Calculated properties

Calculations on MgO (space group Pm-3n, #223) with r²SCAN yield a ΔE relative to the B1 phase of 199.5 meV per atom.

Calculations on GeTe (space group P63mc, #186) with r²SCAN (remark: doubtful: it includes the strain energy of another functional's geometry) yield a ΔE relative to the B1 phase of 129.1 meV per atom.